Simulation summary

Formula & Space group & Case & Functional & Result \\
\hline
CdPbO2 & - & sheet, +1% biaxial strain in its plane & DFT-PBEsol & direction-averaged hole mass m$_{h}$ (harmonic mean) 0.554 m_e; strain-induced change in total energy 1.463 meV atom⁻¹; mean normal membrane stress (tension positive) 0.594 N/m \\
trigonal GeSc$_{4}$Te$_{7}$ & P$\bar{3}$m1, trigonal & (0001) in-plane biaxial strain of +0.8% & LAK & conduction-band effective mass 0.69 m_e \\
rhombohedral PbZnSeTe & R3m, rhombohedral & - & DFT-PBEsol & direction-averaged hole mass m$_{h}$ (harmonic mean) 0.355 m_e \\
monoclinic CoAgCu$_{2}$ & C2/m, monoclinic & (001)-plane biaxial strain: +3%, cell clamped out of plane & MACE-MPA-0 (machine-learned potential) & strain-induced change in total energy 20.18 meV atom⁻¹; mean in-plane normal stress in the tension-positive convention 7.379 GPa \\